Calculated properties

Compound & System & Theory & Remark & Mean polar displacement Δ_Ti along a [Å] & Average Ti polar off-centering along b [Å] & Mean polar off-centring of titanium along the c axis [Å] \\
\hline
Ruddlesden-Popper Sr5Ti4O13 with 1 Pb for Sr in 2 formula units & stress-free, space group P1, the ideal Ruddlesden-Popper cell's axes a ≤ b & r²SCAN+rVV10 & not checked against measurements; includes local shifts around the defects & 0.001 & 0.026 & 0.006 \\
CaTiO$_3$ (perovskite, 8 f.u.) with 1 La-for-Ca and 1 Li-for-Ca substitutions & most stable of the arrangements considered, mechanically free, symmetry Pm, pseudocubic a, b, c from shortest to longest & r²SCAN+rVV10 & not checked against measurements; the perovskite cell's tilts and polarity may come from its cation order; includes local shifts around the defects & 0.000 & 0.041 & 0.098 \\
perovskite BaTiO$_3$ with 1 Ba replaced by Na and 1 Ti by Ta in a supercell of 8 formula units & solid solution modeled by a single SQS, zero applied stress, Cm space group, a ≤ b ≤ c in pseudocubic notation & r²SCAN+rVV10 & not checked against measurements; includes local shifts around the defects & 0.104 & 0.104 & 0.101 \\
perovskite BaTiO$_3$ with 4 Ba replaced by La and 4 Ti by Sc in a supercell of 8 formula units & 1 SQS, stress = 0, SG Cc, pseudocubic a ≤ b ≤ c & DFT (LDA) & not checked against measurements; includes local shifts around the defects & 0.063 & 0.063 & 0.071 \\
perovskite BaTiO3 with 1 La for Ba and 1 Ga for Ti in 8 formula units & one quasi-random cell, stress-free, space group R3m, pseudocubic axes a ≤ b ≤ c & DFT (LDA) & not checked against measurements; includes local shifts around the defects & 0.046 & 0.046 & 0.046 \\
perovskite BaTiO3 with 1 Al for Ti and 1 interstitial H in 8 formula units & lowest arrangement found, stress-free, space group P1, pseudocubic axes a ≤ b ≤ c & DFT (LDA) & not checked against measurements; includes local shifts around the defects & 0.008 & 0.064 & 0.110 \\
anatase-type TiO$_2$ doped with 1 Ti-site In and 1 O-site Cl per 16 formula units & most favorable arrangement found, cell and ions relaxed, space group Pm, axes referred to ideal anatase, a ≤ b & DFT-PBEsol & not checked against measurements; includes local shifts around the defects & 0.045 & 0.000 & 0.004 \\
CaTiO$_3$ (perovskite, 8 f.u.) with 1 La-for-Ca and 1 Na-for-Ca substitutions & most stable of the arrangements considered, mechanically free, symmetry Pm, pseudocubic a, b, c from shortest to longest & DFT (LDA) & not checked against measurements; the perovskite cell's tilts and polarity may come from its cation order; includes local shifts around the defects & 0.000 & 0.050 & 0.004 \\